crystal  symmetry  system  method  remark  result
an extra Ru atom in amorphous Y2O3  -  charge +2, mean over cells  HSE06 on r2SCAN geometries  not checked against measurements; a learned potential made the glass; may be too low, as a lower state was found; a lower path may be missing  E_m (10 Å, from lowest-energy site) 3.45 eV
coherent epitaxial Si0.5Ge0.5 film on Si(001)  -  Si atom (bonded to 4 Si at 2.34 to 2.36 Å; 3.9 Å from the defect's centre; 3.4 Å into the Si from the interface) at a Si vacancy (charge 0; 3.4 Å into the Si from the interface) in a stack  HSE06 ΔSCF  atoms' shifts narrowly missed their lab check; one small model of the interface; the frozen core made Si's shifts 12% too large in test molecules  ΔBE (Si 2p, same atom, with defect minus without) -0.15 eV
bixbyite In2O3  Ia-3  substitutional Ag on the In site, 6-coordinate In site, mean In–O bond length 2.19 Å, spin-only moments 0 μB (charge 0) and 1 μB (charge -1)  DD-r2SCAN  the host also self-traps holes; such barriers missed their lab check, and real ones can be far lower  classical barrier to hole trapping by the defect in charge state -1, from configuration-coordinate curves 0.54 eV; nonradiative hole capture barrier in the Marcus approximation, charge state -1 before capture 0.32 eV
amorphous indium-gallium oxide (2:1 In:Ga)  -  In atom (bonded to 5 O; 3.62 Å from the defect) at an O vacancy (charge +2; the missing O was bonded to 2 In and 2 Ga; nearest metals Ga at 2.3 Å, Ga at 2.3 Å, In at 2.4 Å, In at 2.4 Å and In at 3.6 Å)  HSE06 on r2SCAN geometries  such values missed their lab check, which had only other elements; a learned potential made the glass  nuclear quadrupole interaction constant C_Q(¹¹⁵In) 140 MHz
Al2O3 on a 4H-SiC(0001) substrate  -  O atom (bonded to 3 Al at 1.80 to 1.87 Å; 2.6 Å from the defect's centre; 2.8 Å into the amorphous Al2O3 from the interface at the Si face (0001) of 4H-SiC) at interstitial H (charge -1; 2.8 Å into the amorphous Al2O3 from the interface at the Si face (0001) of 4H-SiC) in a stack  r2SCAN ΔSCF on HSE06 geometries  atoms' shifts narrowly missed their lab check; one small model of the interface; includes a wider rearrangement of the stack; atoms move off their sites  ΔBE (O 1s, same atom, with defect minus without) -1.36 eV
Zr-site co-substituted BaZrO3 perovskite (1 Mg + 2 Ta, 8-f.u. cell)  -  stress-free P4/mmm structure, most stable ordering found, pseudocubic frame with a ≤ b ≤ c  r2SCAN+rVV10  this method missed its lab check; its symmetry isn't settled  soft-mode wavenumber along a 113 1/cm; frequency of the soft mode polarized along b 108 1/cm; soft-mode frequency (E ∥ c) 108 1/cm; soft-mode share of the a-axis lattice permittivity 0.28; soft-mode fraction of the ionic dielectric constant along b 0.17; proportion of the ionic dielectric response along c arising from the soft phonon 0.17
oxidation of the Si-Si bond in the SiH(OSiH3)(SiH3)-SiH3 cluster (a model for the native oxide of silicon) by H2O2 in the presence of NH3 in aqueous medium  -  3 extra waters included explicitly, relative to the preassociated etchant at 1 M, multistep oxidation path  PBE0-D3(BJ)/SMD//B3LYP-D4  this method missed its lab check; in ωB97M-V/SMD it lies below a neighboring minimum, so is no barrier from that side  Gibbs free energy of the first transition state (Si-O bond formation and H transfer) relative to the separated reactants at 25 °C 34.7 kJ/mol
one Ir adatom at the A step of Au(111), the step with a square microfacet  -  -  transition-state theory on PBEsol with r2SCAN+rVV10's prefactor  the same calculation in r2SCAN+rVV10 missed its lab check on barriers; the adatom is metastable, as it's lower once it enters or rearranges the surface; the prefactor is assumed, and may be tenfold off  on-terrace surface-diffusion hopping rate per path at 25 °C 5.9e+08 s⁻¹; on-terrace surface-diffusion hopping rate per path at 100 °C 3.3e+09 s⁻¹; on-terrace surface-diffusion hopping rate per path at 250 °C 2.3e+10 s⁻¹; on-terrace surface-diffusion hopping rate per path at 400 °C 7e+10 s⁻¹